Computed values

PBE+D3 run on KI (P63/mmc), at 1 GPa finished: C33 = 26.09 GPa, C44 = 9.97 GPa
DFT (PBE) run on SrCdF4 (R-3m) finished: C33 = 110.2 GPa, C44 = 35.97 GPa, Poisson's ratio (Voigt–Reuss–Hill average) = 0.343, longitudinal sound velocity vl (polycrystalline) = 4.819 km s⁻¹, transverse acoustic velocity vT in polycrystalline form = 2.354 km s⁻¹, Debye temperature from elastic constants = 316.7 K
DFT (LDA) run on tetragonal In2GaP3 (I-4m2), using the In2GaAs3 cell parameters finished: C33 = 80.08 GPa, C44 = 44.17 GPa, Poisson's ratio (Voigt–Reuss–Hill average) = 0.179, longitudinal sound velocity vl (polycrystalline) = 4.655 km s⁻¹, transverse acoustic velocity vT in polycrystalline form = 2.910 km s⁻¹, Debye temperature from elastic constants = 323.7 K
BLYP run on wurtzite gallium monophosphide (P6_3mc) finished: C33 = 155.0 GPa, C44 = 40.83 GPa, Poisson's ratio (Voigt–Reuss–Hill average) = 0.198, estimated Vickers hardness (empirical correlation) = 7.374 GPa, longitudinal sound velocity vl (polycrystalline) = 5.840 km s⁻¹, transverse acoustic velocity vT in polycrystalline form = 3.583 km s⁻¹; vs measured: GaP (F-43m): Poisson's ratio 0.31 (single crystal), longitudinal speed of sound 6.32 km/s (298 K), transverse speed of sound 3.75 km/s; GaP (zincblende, F-43m): Knoop hardness 964 kgf/mm²
r2SCAN+rVV10 run on hexagonal ordered Sn0.5Si0.5C (P-6m2) finished: C33 = 28.27 GPa, C44 = 7.03 GPa, Poisson's ratio (Voigt–Reuss–Hill average) = 0.291
GFN1-xTB (tight binding) run on trigonal ordered Si0.5Ge0.5 (P3m1) finished: C33 = 138.3 GPa, C44 = 33.53 GPa
DFT (PBE) run on trigonal elemental sulfur (P3_121) (remark: doubtful: it relaxed to a cell whose proportions differ from the given one's by over 8%) finished: C33 = 101.6 GPa, C44 = 1.93 GPa, Poisson's ratio (Voigt–Reuss–Hill average) = 0.247; vs measured: S (amorphous, glassy): Poisson's ratio 0.379 (273 K)
DFT (PBE) run on trigonal ordered Ta0.5Nb0.5N (P-3m1) finished: C33 = 779.9 GPa, C44 = 257.9 GPa, Poisson's ratio (Voigt–Reuss–Hill average) = 0.248, longitudinal sound velocity vl (polycrystalline) = 7.059 km s⁻¹, transverse acoustic velocity vT in polycrystalline form = 4.087 km s⁻¹, Debye temperature from elastic constants = 608.9 K